First-principles data

compound	space group	theory	remark	zone-centre transverse optical phonon frequency [1/cm]
V3LiO8	P21/m, #11	HSEsol	the highest polar mode's	1105